Simulation summary

Compound  System  Theory  Remark  Result
amorphous SiO2 with 4.1 OH/nm²  reaction O-H* + Co(iPr-amd)2 → O-Co(iPr-amd)* + HiPr-amd (Co(iPr-amd)2 = bis(N,N'-diisopropylacetamidinato)cobalt), 1.45 nm² cell, gas at 10 Pa  transition-state theory on r²SCAN+rVV10  this method missed its lab check on sticking probabilities; from a constrained structure, not a true saddle; one patch of a glass that a learned potential made; the slab has a lower form; with estimated vibrations  Arrhenius parameter Ea for the rate constant from the adsorbed state at 250 °C 0.50 eV; base-10 logarithm of the Arrhenius A factor for reaction from the adsorbed precursor state in s⁻¹ at 250 °C 9.3; log10[k(250 °C)/s⁻¹] for the adsorbed precursor state reacting 4.5; log10 of the reactive sticking probability at 250 °C -3.1
bare W(110) surface  reaction HfCl4 → HfCl3* + Cl* at a full inhibitor layer of phenol (bound by phenol → C6H5O* + ½ H2; 2.7 per nm²), less one molecule per cell,, 1.48 nm² cell  optB88-vdW//r²SCAN+rVV10  not checked against measurements  transition-state energy relative to the separated reactants -1.51 eV; surface reaction barrier starting from the adsorbed state 0.76 eV; change in transition-state energy on inhibition, inhibited minus uninhibited, most favourable site on each surface 0.93 eV; ΔE_rxn (separated reactants → adsorbed products) -1.70 eV
bare TiN(100)  reaction Co(iPr-amd)2 → C16H33CoN4* + H* (by C-H scission, with the H going to the surface's N; Co(iPr-amd)2 = bis(N,N'-diisopropylacetamidinato)cobalt), 1.78 nm² cell, gas at 10 Pa  transition-state theory on r²SCAN+rVV10  this method missed its lab check on sticking probabilities; the adsorbed molecule has a nearly broken bond  Arrhenius parameter Ea for the rate constant from the adsorbed state at 250 °C 1.24 eV; base-10 logarithm of the Arrhenius A factor for reaction from the adsorbed precursor state in s⁻¹ at 250 °C 11.4; log10[k(250 °C)/s⁻¹] for the adsorbed precursor state reacting -0.5; base-10 logarithm of the per-site forward rate in s⁻¹ at 250 °C, assuming no reverse reaction -0.7
chlorinated m-HfO2(-111) (2.3 terminal Cl/nm², 6.9 bridging Cl/nm²)  MoF6 adsorbed, 1.31 nm² cell, gas at 10 Pa  transition-state theory on r²SCAN+rVV10  not checked against measurements; includes the strain of a crowded layer  log10 of the equilibrium site occupancy (fraction of sites) by the intact molecule at 250 °C, neglecting reactions -8.9
bare Ru(0001) surface  reaction Ru(tmm)(CO)3 → C7H5O3Ru* + H* (by C-H scission; Ru(tmm)(CO)3 = tricarbonyl(trimethylenemethane)ruthenium) at a full inhibitor layer of imidazole (bound by imidazole → C3H3N2* + ½ H2; 4.4 per nm²), 1.57 nm² cell, gas at 10 Pa  transition-state theory on r²SCAN+rVV10  not checked against measurements; assumes that the H is carried off; from a constrained structure, not a true saddle; the inhibitors move aside, over an unknown barrier; the top may be a constrained point on the way into the layer; with estimated vibrations  log10 of the net turnover frequency in s⁻¹ at 150 °C, neglecting competing reactions -7.8; log10 of the net turnover frequency in s⁻¹ at 250 °C, neglecting competing reactions -6.5; log10 of the net turnover frequency in s⁻¹ at 350 °C, neglecting competing reactions -5.7
bare Cu(110) surface  reaction Hf(NMe2)4 → Hf(NMe2)3* + NMe2* (Hf(NMe2)4 = tetrakis(dimethylamido)hafnium) at a full inhibitor layer of aniline (bound by aniline → C6H6N* + ½ H2; 3.7 per nm²), 1.08 nm² cell, gas at 10 Pa  transition-state theory on r²SCAN+rVV10  not checked against measurements; an unconfirmed saddle; the product can fall back, so it assumes a further step that takes 1 s; with estimated vibrations  log10 of the net turnover frequency in s⁻¹ at 150 °C, neglecting competing reactions -25.1; log10 of the net turnover frequency in s⁻¹ at 250 °C, neglecting competing reactions -23.6; log10 of the net turnover frequency in s⁻¹ at 350 °C, neglecting competing reactions -22.8